compound  case  functional  remark  ¹¹⁵In nuclear quadrupole coupling constant (C_Q) [MHz]
amorphous-phase InGaZnO4  In atom (bonded to 4 O and 1 H; to 5 O without the defect; 2.41 Å from the defect) at an O vacancy holding one H (charge +1; as H on metal; the missing O was bonded to 1 In, 1 Ga and 1 Zn; nearest metals Ga at 1.8 Å, Zn at 2.1 Å, In at 2.4 Å, Zn at 3.0 Å and Ga at 3.5 Å)  HSE06 on r²SCAN geometries  such values missed their lab check, which had only other elements; a learned potential made the glass; includes a lasting rearrangement of the glass  -364